With DFT (PBEsol), we obtain for As on Te's site in ZnTe (F-43m) (charge -1) an As self-force constant (same in all directions) of 10.5 eV/Å².